rhombohedral Al6PAs5 (space group R3) / PBEsol / Voigt–Reuss–Hill shear modulus: 38.97 GPa / modulus of elasticity (Hill average): 99.55 GPa / elastic stiffness constant C11: 131.9 GPa / elastic stiffness constant C12: 52.22 GPa / elastic stiffness constant C13: 37.88 GPa
tetragonal Rb2MnBr4 (rubidium manganese bromide) (space group I4/mmm) / MACE-MPA-0 (machine-learned potential) (remark: not the ground state) / Voigt–Reuss–Hill shear modulus: 7.84 GPa / modulus of elasticity (Hill average): 20.30 GPa / elastic stiffness constant C11: 28.38 GPa / elastic stiffness constant C12: 8.45 GPa / elastic stiffness constant C13: 11.33 GPa / elastic stiffness constant C33: 29.31 GPa